DFT results

At the rSCAN level, Ga2TeS (P6_3mc) (remark: doubtful: it includes the strain energy of another functional's geometry) shows a ΔHf of -0.55 eV/atom.